DFT results

Q: What does HSE03 give for a neutral Sb vacancy in CaPt7Sb2P2 in I4/mmm (24-atom cell) (remark: doubtful: the average over energy may be far from the value at the Fermi level itself, and can even change the other way)?
A: The density of states within about 0.4 eV of the Fermi level is 0.315 states/eV per atom.

Q: What does r²SCAN give for a selenium substitutional on oxygen (Se_O) (3-fold site) in ZnMn2SnO6 in #146 (1 in every 24 substituted)?
A: The net spin moment of the cell is 32 μB and the largest spin moment on one atom is 3.709 μB.

Q: What does GGA-PBEsol give for Mg2Co3Ga in #194?
A: The bulk modulus is 127 GPa.

Task: estimate the HSE06 result for the (10-10) surface of Ca3NiIn3Ge2 in P-62m (18.9 Å film).
Answer: calculated band gap 0.0 eV

Task: estimate the r2SCAN+D3(BJ)+SOC result for a neutral vacancy on the zinc sublattice (V_Zn) (site 2 of 3) in Sr2Au3Zn4Sn in #115 (supercell of 30 atoms).
Answer: density of states within about 0.4 eV of the Fermi level 0.394 states/eV per atom

Q: What does SevenNet-0+D3(BJ) (machine-learned potential) give for Bi2Sb4SeTe8 in C2/m?
A: The lowest optical phonon at the zone centre (negative if imaginary) is 30.21 cm⁻¹.

Task: estimate the r²SCAN result for BaSrS12 in C2.
Answer: density 2.628 g/cm³, mean distance to the nearest neighbour 2.184 Å, lattice constant a 10.19 Å, lattice constant b 8.662 Å, lattice constant c 9.253 Å and β of the conventional cell 109.4 °

Task: estimate the r²SCAN result for a neutral vacancy on the silicon sublattice (V_Si) (site 5 of 9) in WCo4NiSi9 in #160 (vs. pure elements, 45 atoms/cell).
Answer: formation energy 2.5 eV

Task: estimate the r²SCAN result for pyrochlore Lu2Ir2O7.
Answer: density of states within about 0.4 eV of the Fermi level 0.437 states/eV per atom

Q: What does r2SCAN+rVV10 give for the (010) surface of PtNiCu3 in Imm2 (3.5 Å film)?
A: The surface energy is 2.2 J/m2.

Task: estimate the r²SCAN result for the (111) surface of WO2 in #225 (thickness t = 14.1 Å).
Answer: work function 3.5 eV
When WO2 (P21/c) is measured, the work function is 4.95 eV.

Q: What does r²SCAN give for a (11-20) film of La3ZnN (about 11 Å thick (on the ordered crystal's own axes))?
A: The work function is 2.2 eV.